Simulation summary

[PBEsol on HSE06 geometries] diamond-cubic Ge (Fd-3m), vacancy of Ge next to interstitial H, at the measured lattice, charge -2, spin 1/2, about Cs symmetry, nucleus: Ge with 4 Ge at 2.45 to 2.49 Å, 4.31 Å from the atom with the most spin, mean of 2 alike (remark: probably depends on the cell's size; sensitive to the k-mesh; the isotropic part lacks core polarization): isotropic ⁷³Ge hyperfine coupling a = -6.74 MHz, axial ⁷³Ge hyperfine coupling b (A∥ = a + 2b) = -1.76 MHz